Calculations on rhombohedral Sc$_{3}$H$_{2}$S$_{2}$ (space group R-3m) (spin-orbit: if heavy) with r2SCAN yield a resistivity at 300 K of a square wire 8 nm wide in r2SCAN, with any correction for spin-orbit coupling of 40.3 μΩ cm.

Calculations on trigonal W$_{15}$Te$_{6}$Se$_{10}$S$_{14}$ (space group P3) with r2SCAN with independent particles and HSE06's gap yield a spread of the onset of absorption between polarisations of 0.49 eV, an electronic permittivity by independent particles of 13.16, a limiting solar efficiency of a film 500 nm thick of 32.7 % and an absorption coefficient at 589 nm of 10.28 per μm.

Calculations on monoclinic V$_{2}$TiO$_{7}$ (space group C2) with r2SCAN+U yield a magnetic moment of 0.00 μB per atom.

Calculations on tetragonal CdSb$_{2}$ (space group I4$_{1}$22) (temperature: 600, bands: hse06, doping: 19) with r2SCAN's bands fitted to HSE06's (with spin-orbit coupling) yield a band gap of the bands used, in HSE06 with spin-orbit coupling, negative for an overlap of 0.33 eV.